tantalum diboride (P6/mmm), Cu in an interstitial position by optB86b-vdW on r2SCAN geometries (remark: not checked against measurements; it pushes an atom of B off its site) -> solution energy of Cu relative to bulk Cu 5.82 eV
iridium (Fm-3m), S–vacancy complex, sulfur uptake from H2S with H2 evolution, at a site bordered by 8 Ir, counting the cost of creating the vacancy by r2SCAN+rVV10 on rescaled r2SCAN geometries (remark: not checked against measurements) -> solution energy without ZPE correction 2.57 eV, dissolution energy with r2SCAN zero-point correction 2.48 eV
an extra Cd atom in hydrogenated amorphous silicon nitride (SiN:H) with 20% H, charge 0, mean over cells' lowest sites by DD-PBE0 on r2SCAN geometries (remark: not checked against measurements; the glass is a bond-switching model; the glass settled further in some cells) -> formation energy with μ_Cd set to the energy of an isolated Cd atom 0.55 eV
interstitial Cu in 42% H a-SiC:H, in charge state -1, E_F = (E_VBM + E_CBM)/2, averaged over the most favourable site per cell by PBEsol on r2SCAN geometries (remark: not checked against measurements; the glass is a bond-switching model) -> solution energy referenced to bulk Cu 1.71 eV, formation energy with μ_Cu set to the energy of an isolated Cu atom -2.36 eV
organosilicate glass (SiCOH) with CH2 as a quarter of its bridges (modelled as Si32C16O48H32), one H2O molecule, at one cell's lowest site, centred 2.35 Å from the nearest atom of the undisturbed glass, closest contact H to O 2.20 Å by PBE0-D3(BJ) on r2SCAN+rVV10 geometries (remark: not checked against measurements; the glass is a bond-switching model) -> solution energy (relative to the free gas, negative if bound) -0.55 eV
interstitial Mo in amorphous Nb2O5, in charge state +4, E_F = (E_VBM + E_CBM)/2, averaged over the most favourable site per cell by DFT (r2SCAN) (remark: not checked against measurements; a learned potential made the glass; charge or spin leaves the guest in some cells) -> solution energy referenced to bulk Mo -3.66 eV, formation energy with μ_Mo set to the energy of an isolated Mo atom -9.27 eV
tantalum carbide (Fm-3m), Mo in an interstitial position by DFT (r2SCAN) (remark: not checked against measurements) -> solution energy of Mo relative to bulk Mo 10.80 eV
amorphous Ga2O3, one H2O molecule, at one cell's lowest site, centred 2.59 Å from the nearest atom of the undisturbed glass, closest contact H to O 1.43 Å by PBE0-D3(BJ) on r2SCAN+rVV10 geometries (remark: not checked against measurements; a learned potential made the glass; bonds of the glass change; for the intact gas, which may also react with the glass) -> solution energy (relative to the free gas, negative if bound) -0.93 eV
Sb-atom interstitial in amorphous SiCN:H film material with hydrogen concentration of 39 at.%, q = 0, ensemble mean over amorphous models, lowest-energy site in each by r2SCAN+rVV10 on r2SCAN geometries (remark: not checked against measurements; the glass is a bond-switching model; the glass settled further in some cells) -> solution energy referenced to bulk Sb 1.27 eV, formation energy with μ_Sb set to the energy of an isolated Sb atom -1.52 eV
titanium trialuminide (I4/mmm), Ti-site Ag, rich limits from the elemental reference phases or the onset of spontaneous vacancy formation, neglecting secondary compound phases by PBEsol on r2SCAN geometries (remark: not checked against measurements) -> Ag impurity formation energy in the Ti-rich limit, referenced to bulk Ag 1.96 eV, Ag impurity formation energy in the Al-rich limit, referenced to bulk Ag 0.34 eV
amorphous BN with sp² bonding, one Ar atom, at the minimum-energy site of one simulation cell, centre 2.85 Å from the closest atom of the guest-free glass, closest contact Ar···B = 3.09 Å by PBE0-D3(BJ) on r2SCAN+rVV10 geometries (remark: not checked against measurements; the glass is a bond-switching model; bonds of the glass change; counted from a lower form of the glass) -> solution energy (relative to the free gas, negative if bound) -0.14 eV
zirconium nitride (Fm-3m), Zr-site Cu, rich limits from the elemental reference phases or the onset of spontaneous vacancy formation, neglecting secondary compound phases by optB86b-vdW on r2SCAN geometries (remark: not checked against measurements) -> Cu impurity formation energy in the Zr-rich limit, referenced to bulk Cu 3.89 eV, Cu impurity formation energy in the N-rich limit, referenced to bulk Cu 1.07 eV
Si36F8O68 model of FSG (SiOF) containing 7 atom % F, one H2 molecule, at the minimum-energy site of one simulation cell, centre 3.13 Å from the closest atom of the guest-free glass, closest contact H···O = 2.97 Å by r2SCAN+rVV10 (remark: not checked against measurements; the glass is a bond-switching model) -> solution energy (relative to the free gas, negative if bound) -0.12 eV, ZPE correction to E_sol 0.05 eV
porous OSG low-k dielectric (SiCOH) with Si:CH3 = 3:2 (represented by Si27C18O45H54), one CO molecule, at the minimum-energy site of one simulation cell, centre 2.81 Å from the closest atom of the guest-free glass, closest contact C···H = 2.84 Å by r2SCAN on r2SCAN+rVV10 geometries (remark: not checked against measurements; the glass is a bond-switching model) -> solution energy (relative to the free gas, negative if bound) -0.07 eV
interstitial Al in amorphous Ti35Al15N50, initial guess: largest voids, structure relaxed, mean across sites by DFT (r2SCAN) (remark: not checked against measurements; a learned potential made the glass) -> solution energy referenced to bulk Al 0.46 eV
a-SiBCN containing 8 at.% H (Si28B24N54C8H10 cell), one H2O molecule, at the minimum-energy site of one simulation cell, centre 2.28 Å from the closest atom of the guest-free glass, closest contact O···Si = 2.20 Å by rev-vdW-DF2 on r2SCAN+rVV10 geometries (remark: not checked against measurements; the glass is a bond-switching model; for the intact gas, which may also react with the glass) -> solution energy (relative to the free gas, negative if bound) -0.84 eV